First-principles data

With DFT-r2SCAN, we obtain for Si5Ge6C in P3m1, trigonal (+0.75% strain applied along the [0001] axis) an energy difference ΔE with respect to the unstrained lattice of 0.668 meV/atom and a σ (uniaxial, tension positive) of 1.448 GPa.

With optB88-vdW, we obtain for Na2MgI4 in Cmmm, orthorhombic an electron effective mass m* of 0.31 mₑ.

Calculations on Sc3InGa2Al4Sb10 in C2, monoclinic with PET-MAD-S 1.6 (machine-learned potential) yield a V/N of 31.7 Å^3/atom.

Calculations on Sn6Se5 in C2/m, monoclinic with DFT-r2SCAN yield a V/N of 27.5 Å^3/atom.

With HISS, we obtain for Er2CCl2 in P-3m1, trigonal a maximum local spin moment of 2.689 μB.

Calculations on InAsO4 in P21/c with PBEsol0 yield a calculated direct gap Eg,dir of 3.058 eV.

Calculations on Ir5Pt3 in I-4m2, tetragonal with MACE-MPA-0 (machine-learned potential) yield a bulk modulus B of 348 GPa.

With rVV10, we obtain for C18H12N2O2 in C2 (remark: doubtful: the cell isn't fully relaxed) a softest optical mode frequency at q = 0 (negative if unstable) of 52.30 cm^-1.

With TM, we obtain for Mg3Ga3Si2SbO14 in P321, trigonal an electron effective mass m* of 0.35 mₑ.

With DFT-r2SCAN, we obtain for Cu3SbSe4 in I-42m, tetragonal (biaxially strained by -1.5% in the (110) plane) a cell length a of 5.665 Å, a c-axis length of 11.12 Å, a crystallographic density Dx of 5.848 g/cm³, an average nearest-neighbor distance ⟨dNN⟩ of 2.412 Å, a distance from antimony to the closest atom in its first coordination shell of 2.590 Å and a maximum first-shell Sb–neighbour separation r_max of 2.611 Å. When unstrained Cu3SbSe4 (I-42m) is measured, a = 5.654, c = 11.256 Å (298 K) and the density is 6 g/cm³ (298 K, pycnometric).

With DFT-PBEsol, we obtain for Hf2WTiO8 in C222, orthorhombic a formation energy of -3.00 eV per atom.

Calculations on LaScAl2O6 in P4/mmm, tetragonal with DFT-PBEsol yield an electron effective mass m* of 0.70 mₑ.

Calculations on FePt3Pd3 in Cm, monoclinic with PET-OMat-S (machine-learned potential) yield a bulk modulus B of 167 GPa.

With rigid-ion Morse (force field), we obtain for cubic perovskite BaSiO3 a polycrystalline longitudinal sound velocity of 6.946 km s⁻¹, a transverse acoustic velocity vT in polycrystalline form of 3.508 km s⁻¹ and a ΘD (elastic) of 521.1 K.

Calculations on ZrCo2Sb2 in P-3m1, trigonal (at a pressure of 1.5 GPa) with PBEsol+DMFT yield a largest lasting magnetic moment of any d shell in the paramagnetic regime of 0.184 μB, a largest equal-time local magnetic moment of any d shell of 1.387 μB and an effective mass enhancement of 1.341.

With PET-OMAD-S+D3(BJ) (machine-learned potential), we obtain for ilmenite-type CdSnO3 (+1% strain applied along the [11-20] axis) a V/N of 12.8 Å^3/atom.